DFT results

According to r²SCAN+U, triclinic F2OV (P1) has a hole effective mass mh* at 15° from the (001) normal of 9.7 m₀, a hole effective mass mh* at 14° from [010] of 37 m₀ and a hole effective mass at 8° from the normal to the bc plane of 41 m₀. According to r²SCAN+rVV10, monoclinic AgCl4RbSr (P21/m) has a mh* along b of 0.79 m₀, a hole effective mass at 9° from the normal to the bc plane of 15 m₀ and a hole mass 9° off the c-axis of 29 m₀. According to r²SCAN+rVV10, triclinic C16H21ClNRu (P-1) has a hole effective mass mh* at 2° from [010] of 4.7 m₀. At the r²SCAN+U level, monoclinic BaF7MgMn (P21/c) shows a mh* along b of 5.2 m₀ and a mh* along a of 26 m₀. According to r²SCAN+U, scheelite-type GeO4U has a c-axis hole effective mass of 25 m₀. At the r²SCAN+rVV10 level, monoclinic Br6CeCu (C2/m) shows a hole mass 3° off [10−1] of 2.1 m₀, a hole mass 4° off [101] of 32 m₀ and a mh* along b of 39 m₀. At the r²SCAN level, Na3Ca4(PO4)3(TeO3) (P63) shows a c-axis hole effective mass of 21 m₀. According to r²SCAN+rVV10, triclinic C26H29HgNO3 (P1) has a mh* along a of 5.7 m₀. According to r²SCAN, Na3Cd2RuO6 (C2/m) has a mh* along b of 2.9 m₀, a hole effective mass at 3° from the a axis of 5.7 m₀ and a hole effective mass mh* at 3° from the (001) normal of 18 m₀. According to r²SCAN+U, rhombohedral Mg2MnO6Pu (R3) has an in-plane (ab) hole effective mass of 5.8 m₀ and a c-axis hole effective mass of 4.2 m₀. According to r²SCAN, orthorhombic F7FrTl2 (Cmmm) has a mh* along a of 4.5 m₀, a mh* along b of 5.5 m₀ and a c-axis hole effective mass of 7.4 m₀. At the r²SCAN+rVV10 level, monoclinic C7H3NO4Pb (P21/c) shows a mh* along b of 3.2 m₀ and a mh* along a of 6.6 m₀. According to r²SCAN+rVV10, trigonal O3TaTl (P-31c) has an in-plane (ab) hole effective mass of 0.52 m₀ and a c-axis hole effective mass of 1.2 m₀. At the r²SCAN+U+rVV10 level, NH4Ni(HCO2)Cl2 (C2/c) shows a mh* along b of 1.1 m₀, a hole mass 3° off [10−1] of 1.4 m₀ and a hole mass 3° off [101] of 11 m₀. According to r²SCAN+rVV10, C22H16F6N4O8S2U (P-1) has a hole effective mass at 3° from the a axis of 1.4 m₀ and a hole mass 8° off [011] of 17 m₀. At the r²SCAN+U level, tetragonal F8Fe2Mn (I-42m) shows an in-plane (ab) hole effective mass of 20 m₀. According to r²SCAN+rVV10, monoclinic C4H5LiO2 (C2/c) has a mh* normal to the bc plane of 1.7 m₀, a c-axis hole effective mass of 2.5 m₀ and a mh* along b of 5.8 m₀. According to r²SCAN+rVV10, Rb2PtTeSe (Imm2) has a mh* along a of 0.57 m₀, a c-axis hole effective mass of 1.7 m₀ and a mh* along b of 18 m₀. According to r²SCAN+rVV10, Cu3Ga3Te4Se2 (Cc) has a hole mass 6° off the c-axis of 0.31 m₀, a mh* along b of 0.57 m₀ and a hole effective mass at 6° from the normal to the bc plane of 1.1 m₀. According to r²SCAN+rVV10, orthorhombic Ba2MgS5Sn (Cmc21) has a mh* along a of 1.7 m₀, a c-axis hole effective mass of 2.6 m₀ and a mh* along b of 13 m₀. According to r²SCAN, LaCdSbO (P4/nmm) has an in-plane (ab) hole effective mass of 0.26 m₀ and a c-axis hole effective mass of 1.5 m₀. According to r²SCAN+rVV10, monoclinic AsRbS4Sr (P21/m) has a mh* along b of 0.38 m₀, a hole mass 2° off [10−1] of 12 m₀ and a hole mass 19° off [101] of 22 m₀. According to r²SCAN+rVV10, C2O2Cl4 (P21/c) has a hole mass 17° off [10−1] of 2.9 m₀, a hole mass 12° off [101] of 14 m₀ and a mh* along b of 17 m₀. At the r²SCAN level, monoclinic AgBa2BiO6 (C2/m) shows a mh* along b of 1.3 m₀, a hole mass 10° off the c-axis of 1.6 m₀ and a hole effective mass at 10° from the normal to the bc plane of 3.3 m₀. At the r²SCAN level, tetragonal HfN2Sr (P4/nmm) shows an in-plane (ab) hole effective mass of 0.48 m₀ and a c-axis hole effective mass of 10 m₀. According to r²SCAN, triclinic CuF6Re (P-1) has an effective hole mass at 10 degrees from the direction perpendicular to the a–c plane of 6.4 m₀, a hole effective mass at 2° from the a axis of 9.7 m₀ and a hole mass 10° off the c-axis of 23 m₀. At the r²SCAN level, monoclinic Ge7Si9 (Pm) shows a mh* along b of 0.15 m₀, a mh* along a of 0.30 m₀ and a c-axis hole effective mass of 0.98 m₀. According to r²SCAN+rVV10, monoclinic C9H14O6 (P21) has a mh* along a of 5.6 m₀ and a mh* along b of 8.2 m₀. At the r²SCAN+rVV10 level, trigonal At2Gd2Pb (P-3m1) shows an in-plane (ab) hole effective mass of 0.60 m₀ and a c-axis hole effective mass of 8.7 m₀. At the r²SCAN+rVV10 level, Rb2LiSb (Cmcm) shows a mh* along a of 2.8 m₀, a c-axis hole effective mass of 2.8 m₀ and a mh* along b of 6.5 m₀. According to r²SCAN+rVV10, orthorhombic AgNpS4Y (Imma) has a mh* along b of 1.4 m₀, a mh* along a of 11 m₀ and a c-axis hole effective mass of 17 m₀. According to r²SCAN, monoclinic F13K5Zr2 (C2/m) has a mh* along b of 10 m₀.